First-principles data

DFT (PBEsol) run on CoNiSi4 in Pmmn, neutral C interstitial, 24-atom cell finished: largest shift of a host atom = 0.274 Å
HSE12s run on La6CO5 in C2/m, neutral La vacancy (site 1 of 2), 36 atoms/cell finished: density of states within about 0.4 eV of the Fermi level = 0.270 states/eV per atom
r2SCAN meta-GGA run on KVS2O8 in C2/m, neutral Cu interstitial defect, 36 atoms/cell finished: calculated widest gap near the Fermi level = 1.823 eV, calculated gap between filled and empty levels = 0.019 eV
r2SCAN+D3(BJ) run on SbAs3Te6 in P21/m, Pb substituting for As (site 1 of 3), 1 in 12 finished: lattice constant a = 12.31 Å, lattice constant b = 4.096 Å, lattice constant c = 13.04 Å, mean distance from the doped site to its 6 nearest neighbours = 3.101 Å, change in volume per atom = 0.414 %
BEEF-vdW run on 3R-CuAlO2, substitutional Cr impurity at the Al site, substitution level 1/16 (remark: doubtful: it includes the strain energy of another functional's geometry) finished: substitution energy = 2.58 eV
HSE06 hybrid DFT run on CoNi3Cu2 in P4mm, (1 1 0) surface plane, 7.0 Å slab (remark: doubtful) finished: spin polarisation near the Fermi level = -12.54 %
HSE12s run on Ti5Ru6Al in Immm, (0 0 1) surface plane, 12.9 Å slab finished: calculated band gap = 0.00 eV
r2SCAN+SOC run on LaGa3 in C2/m, (0 1 0) surface plane, 10.6 Å slab finished: work function = 3.75 eV